copper zinc oxide (CuZn6O7) in #160
functional: rev-vdW-DF2
remark: doubtful
density of states N(E) averaged over approximately E_F ± 0.4 eV: 0.211 states/eV per atom

ordered NbMoS2.5Se1.5 in #156, +2.4% biaxial strain in the (0001) plane, other dimensions held
functional: PBE+D3(BJ)
remark: doubtful
density of states N(E) averaged over approximately E_F ± 0.4 eV: 0.384 states/eV per atom

rubidium iron sulfide (RbFe2S3) in #63, -0.8% uniaxial strain along [100]
functional: r2SCAN
density of states N(E) averaged over approximately E_F ± 0.4 eV: 0.571 states/eV per atom
spin polarisation near the Fermi level: 45.46 %
maximum local spin moment: 2.274 μ_B

PtCu in C2
functional: PBE
remark: doubtful
density of states N(E) averaged over approximately E_F ± 0.4 eV: 0.709 states/eV per atom

titanium niobium nitride (TiNb5N6) in #65
functional: PBE
density of states N(E) averaged over approximately E_F ± 0.4 eV: 0.480 states/eV per atom

vanadium tungsten silicide (VW4Si10) in #139, +2% biaxial strain in the (100) plane
functional: PBE
density of states N(E) averaged over approximately E_F ± 0.4 eV: 0.225 states/eV per atom
strain energy E_s: 13.92 meV/atom
⟨σ_∥⟩ (tension positive): 8.098 GPa

titanium niobium molybdenum nitride (TiNb2Mo3N6) in #156, +4.5% shear strain between [11-20] and [1-100]
functional: PBEsol
density of states N(E) averaged over approximately E_F ± 0.4 eV: 0.410 states/eV per atom
strain energy E_s: 9.974 meV/atom
shearing stress (τ): 7.444 GPa

ordered Ta0.25Nb0.75O2 in #65, +0.5% uniaxial strain along [001]
functional: r2SCAN
density of states N(E) averaged over approximately E_F ± 0.4 eV: 0.325 states/eV per atom
strain energy E_s: 0.116 meV/atom
σ_uniaxial (tensile > 0): 0.893 GPa

ordered Ta0.5Nb0.5N in #174
functional: PBE
density of states N(E) averaged over approximately E_F ± 0.4 eV: 0.123 states/eV per atom

TiV2NbO8 in Cmmm, +2.4% biaxial strain in the (100) plane
functional: r2SCAN
density of states N(E) averaged over approximately E_F ± 0.4 eV: 0.327 states/eV per atom
spin polarisation near the Fermi level: 99.77 %
maximum local spin moment: 1.173 μ_B
⟨σ_∥⟩ (tension positive): 12.86 GPa

monoclinic Nb6C5 in C2/m
functional: PBE
density of states N(E) averaged over approximately E_F ± 0.4 eV: 0.355 states/eV per atom

Mn5Si3-type Y5Si3, -1% uniaxial strain along [0001]
functional: LDA
density of states N(E) averaged over approximately E_F ± 0.4 eV: 0.686 states/eV per atom

ordered MoSe0.5Te1.5 in #6
functional: LDA
density of states N(E) averaged over approximately E_F ± 0.4 eV: 0.345 states/eV per atom

NbSiC2 in #156, P3m1 order with 38% unlike pairs
functional: optB88-vdW
density of states N(E) averaged over approximately E_F ± 0.4 eV: 0.404 states/eV per atom

ordered PtSe1.5Te0.5 in #164, -1% biaxial strain in the (0001) plane
functional: r²SCAN+D3(BJ)
density of states N(E) averaged over approximately E_F ± 0.4 eV: 0.276 states/eV per atom
strain energy E_s: 2.021 meV/atom
⟨σ_∥⟩ (tension positive): -1.587 GPa

ZrHfGe2S8 in Immm, on the lattice of ZrTiGe2S8
functional: PBE
density of states N(E) averaged over approximately E_F ± 0.4 eV: 0.183 states/eV per atom